Calculated properties

At the rSCAN level, Co2GeSi(100) (space group P2_1) (8.9 Å film) (remark: doubtful: it includes the strain energy of another functional's geometry) shows a surface energy of 1.59 J/m².